[ωB97M-V/SMD//B3LYP-D4] the aqueous cleavage of the Al-O bond of Al(OH)F(H2O)-OAl(OH)2(H2O) (a cluster model of Al2O3) by OH⁻, 3 further explicit waters, etchant at 1 mol/L, hydrolysis (remark: this method missed its lab check; includes the metal's uptake of water; the metal may hold too few waters; forms with a further bridge, which can be much lower, were left out): electronic energy change on forming the reactant complex from the isolated reactants = -157.6 kJ/mol, electronic energy of the Al–O bond-breaking TS with respect to the isolated reactants = -126.7 kJ/mol, relative electronic energy of the product complex (separated reactants set to zero) = -139.8 kJ/mol
[PBE0-D3(BJ)//ωB97X-D3(BJ)] gas-phase dissociation AsHMe → AsH + CH3 (remark: not checked against measurements): ΔE_diss(0 K) = 2.51 eV
[detailed balance with unit sticking on rev-vdW-DF2] SiO adsorbed on Ru(0001) (remark: this method missed its lab check on binding energies): log10 k_des (s⁻¹) at 200 °C = -12.6, log10 k_des (s⁻¹) at 300 °C = -7.6, log10 k_des (s⁻¹) at 400 °C = -4.1
[DFT-HSE06] baddeleyite-type HfO2, vacancy on the O sublattice paired with a F substitutional on O, most favourable atomic arrangement for each defect charge (remark: the pair may not be bound; the supercell may bias an open shell's anisotropy; not checked against measurements): ε(+3/+2) − E_VBM at ΔV/V = -1.5% (hydrostatic) = 3.450 eV, ε(+3/+2) − E_VBM at ΔV/V = +1.5% (hydrostatic) = 3.547 eV, CTL (+3/+2) referenced to the valence band edge, -2% in-plane biaxial strain on (001) = 3.501 eV, CTL (+3/+2) referenced to the valence band edge, +2% in-plane biaxial strain on (001) = 3.564 eV, CTL (+3/+2) referenced to the valence band edge at -1% strain, uniaxial loading along [100] = 3.502 eV, CTL (+3/+2) referenced to the valence band edge at +1% strain, uniaxial loading along [100] = 3.485 eV
[optB88-vdW//rev-vdW-DF2] the reaction Al(CH3)F* → AlF* + CH3* on Al-terminated Al3Ta(110) (remark: the same calculation in rev-vdW-DF2 missed its lab check; the saddle has no imaginary mode on a rigid slab): activation energy from the adsorbed reactant = 0.90 eV
[DFT-r2SCAN] O vacancy filled by one H in amorphous In-Ga-Zn oxide, In:Ga:Zn atomic ratio 1:1:2, q = 0, H–In = 1.80 Å, nearest O at 2.41 Å from H (remark: a learned potential made the glass): q_Bader(H) = -0.42 e
[rev-vdW-DF2] gaseous GaBr3 in the saturated vapor over solid Ga2Br6, molecular crystal in the P21/c structure, primitive cell of 2 formula units (remark: this method missed its lab check on differences between like compounds; melting and decomposition are ignored; a very soft mode may overstate the entropy and pressure; this functional's sublimation energies depend on the pseudopotentials): equilibrium mole fraction at the temperature corresponding to a vapor pressure of 1 mmHg = 0.34
[r2SCAN+rVV10] a shorted capacitor of polar (Pca21) Hf0.5Zr0.5O2 (001) between Si-ended CoSi2(001) electrodes, 4 cation planes thick, ordered alloy, fluorite-type CoSi2 strained to fit the film, abrupt single-domain model, polarization counted from cubic fluorite (remark: not checked against measurements; the electrode is strained by up to 5.1%; rough, as the film has no bulk-like middle): zero-field Pz of the mid-film structure (cubic fluorite reference) = 54.0 μC/cm2, out-of-plane strain at the film center relative to bulk with the same in-plane lattice parameters = -0.1 %
[B3LYP-D4/C-PCM] first transition state in the aqueous cleavage of the Si-O bond of Si(CH=CH2)(OH)2-OSiH3 (a cluster model of a low-k film or a silane's monolayer) by HF, 3 further explicit waters, etchant at 1 mol/L, associative path; at this point: Si-F forms and 2 H transfers: interatomic distance r(Si-O) for the bond to the departing group = 1.707 Å, modulus of the imaginary frequency ωi = 457 cm^-1, silicon–fluorine separation along the forming bond = 1.951 Å, forming bond–leaving group bond angle = 176 °
[PBEsol + Landauer transport] the B20 CoSi(001) / 7.8 C atoms per nm² / B20 CoSi(001) junction, listed from the bottom up, close-packed rows parallel (remark: the same calculation in r2SCAN missed its lab check on sharp joins of pure metals; an idealized interface; sensitive to the cell, as the crystal has few channels; its magnetic state is unsure; a lower structure may exist): spin-up RA product = 86.9 fΩ m², specific resistance, ↓ spin channel only = 87.2 fΩ m²
[HSE06-D3(BJ)//r2SCAN+rVV10] bare (0001) surface of α-Al2O3, reaction SiMe3(NMe2) → SiMe3* + NMe2* (dissociative adsorption), surface supercell of 1.37 nm² (remark: not checked against measurements): E_ads before reaction (negative = bound) = -2.55 eV, energy of reaction, from isolated reactants to product = -1.52 eV, energy of the product at the best site found, relative to the separated reactants = -1.66 eV
[r2SCAN+rVV10] surface-hydroxylated hexagonal La2O3(0001) with a rearranged, OH-bearing structure, after adsorption of 0.8 × 10¹⁴ HF molecules/cm², cell area 1.20 nm² (remark: a rebuilt layer, which a real surface needn't reach): valence-band maximum (VBM) of the upper half-slab on the absolute vacuum scale = -4.78 eV, local LUMO energy in the slab's upper half (vacuum level as zero) = -0.89 eV
[LAK on r2SCAN geometries] amorphous indium zinc oxide with an atomic In:Zn ratio of 1:2, O atom (bonded to 1 In and 3 Zn at 1.91 to 2.21 Å), defect-free, melt-quenched sample 2 (remark: such values missed their lab check; a learned potential made the glass): C_Q(¹⁷O) = 4.57 MHz
[DFT-HSE06] interstitial H near the interface of SiO2 on the polar faces of 4H-SiC, 7.0 Å into the 4H-SiC from interface 2, the C face, (000-1), of 4H-SiC against SiO2, bonded to 1 C + 1 Si at charge +1, bonded to 4 Si at charge -1, Fermi level at the VBM of 4H-SiC, against H2 molecules (remark: one site in one model; not checked against measurements): defect formation energy in charge state +1 = 0.59 eV, defect formation energy in charge state 0 = 3.08 eV, defect formation energy in charge state -1 = 4.18 eV
[ωB97M-V without VV10//ωB97X-D3(BJ)] gaseous HfCl3(OiPr), name: trichloro(isopropoxo)hafnium: electric dipole moment = 3.67 D
[ωB97M-V//PBE0-D3(BJ)] gaseous WBr5 (remark: spin-orbit coupling is treated only roughly): electronic ground-state spin multiplicity = 2